{"compound": "La3PtZn3", "space_group": "Imm2", "method": "r2SCAN meta-GGA", "interband ε2 (3 eV)": 8.5, "interband ε2 (5 eV)": 5.8}
{"compound": "Cu₄Mg₃Y₂", "space_group": "C2/m", "method": "r2SCAN meta-GGA", "colour CIELAB (L*)": 83, "colour CIELAB (a*)": 1, "colour CIELAB (b*)": 7, "colour CIELAB (C*)": 7}
{"compound": "MnNi5Pt2", "space_group": "Pbam", "method": "r2SCAN meta-GGA", "mean Bader basin volume (Mn) [Å³]": 9.8, "mean Bader basin volume (Ni) [Å³]": 10.7, "mean Bader basin volume (Pt) [Å³]": 17.4}
{"compound": "Ge₂ZnZr₂", "space_group": "C2/m", "method": "r2SCAN meta-GGA", "mean Bader charge (Zr) [e]": 1.34, "mean Bader charge (Zn) [e]": -0.31, "mean Bader charge (Ge) [e]": -1.18}
{"compound": "CuMgSn", "space_group": "P6̄2m", "method": "r2SCAN meta-GGA", "absorption of a small sphere in water (400 to 700 nm) [μm²/μm³]": 9.9, "absorption of a small sphere in water (700 to 1350 nm) [μm²/μm³]": 3.4}
{"compound": "Fe15ZnAl4", "space_group": "P4/mmm", "method": "r2SCAN meta-GGA", "nearest neighbours (Fe–Al) [Å]": 2.57, "nearest neighbours (Fe–Fe) [Å]": 2.57, "nearest neighbours (Fe–Zn) [Å]": 2.57}
{"compound": "AlGaMg₄Pt₂", "space_group": "P6̄m2", "method": "r2SCAN meta-GGA", "colour CIELAB (L*)": 79, "colour CIELAB (a*)": -4, "colour CIELAB (b*)": 2, "colour CIELAB (C*)": 5}
{"compound": "Ga₂MgSiSr", "space_group": "Imm2", "method": "r2SCAN meta-GGA", "field gradient Vzz (Sr) [×10²¹ V/m²]": 3.40, "field gradient's asymmetry (Sr)": 0.30, "quadrupole coupling size (Sr) [MHz]": 25.1, "highest NQR line (Sr) [MHz]": 4.15, "field gradient Vzz (Mg) [×10²¹ V/m²]": -1.09, "field gradient's asymmetry (Mg)": 0.08}